DFT results

With HSE06, we obtain for the La$_2$AgSi$_3$ (11$\bar{2}$0) surface (P$\bar{6}$m2, no. 187) (thickness t = 6.3 Å) a workfunction of 3.78 eV.
Calculations on the (110) surface of Ti4Nb3 (I4/mmm) (6.9 Å film) with HSE06 yield a workfunction of 4.62 eV.
Calculations on the Ca$_2$Zn$_3$Ge (110) surface (Pmc2$_1$, no. 26) (thickness t = 7.6 Å) with r²SCAN+SOC yield a workfunction of 4.24 eV.
With r²SCAN+rVV10, we obtain for the PdNi$_2$Al$_3$ (110) surface (P4/mmm, no. 123) (thickness t = 8.2 Å) a workfunction of 4.85 eV.
Calculations on the NbRhCuIn (110) surface (F$\bar{4}$3m, no. 216) (thickness t = 6.7 Å) with HISS yield a workfunction of 4.52 eV.
Calculations on the YbAgBi (10$\bar{1}$0) surface (P6$_3$mc, no. 186) (thickness t = 8.3 Å) with PBEsol yield a workfunction of 4.18 eV.
Calculations on the WGe$_2$ (001) surface (Pnma, no. 62) (thickness t = 17.1 Å) with BEEF-vdW yield a workfunction of 4.29 eV.
Calculations on the point defect Bi$_{Zr}$ in a sheet of HfZrS$_2$Se$_2$ (25% Bi doping) with PBEsol yield a workfunction of 6.16 eV.
Calculations on the Ti$_3$Cu$_2$ (110) surface (I4/mmm, no. 139) (thickness t = 6.5 Å) with BEEF-vdW yield a workfunction of 4.40 eV.
With HSE06, we obtain for the AlNbC$_2$ (11$\bar{2}$0) surface (R$\bar{3}$m, no. 166) (thickness t = 4.7 Å) a workfunction of 4.53 eV.
With PBEsol, we obtain for a thin film exposing the (10$\bar{1}$0) face of Pd$_4$Cu$_3$Ga$_2$ (ca. 7 Å thick, in the ordered crystal's own setting, outermost Cu sites occupied by Mn) a workfunction of 4.45 eV.
Calculations on the Sr$_2$Ga$_2$Al (010) surface (C2/m, no. 12) (thickness t = 6.9 Å) with SOGGA yield a workfunction of 3.05 eV.
Calculations on the BaCuZn$_2$ (11$\bar{2}$0) surface (R$\bar{3}$m, no. 166) (thickness t = 8.5 Å) with WC yield a workfunction of 2.47 eV.
With PBEsol+D3(BJ), we obtain for the BSi$_2$As (110) surface (I$\bar{4}$2d, no. 122) (thickness t = 9.0 Å) a workfunction of 4.48 eV.
With PBEsol, we obtain for the (110) surface of Ta5Mn4Fe (P4/mmm) (6.4 Å film) a workfunction of 4.75 eV.
Calculations on the (100) surface of Ga2SbS4 (I4/m) (7.2 Å film) with AM05 yield a workfunction of 5.31 eV.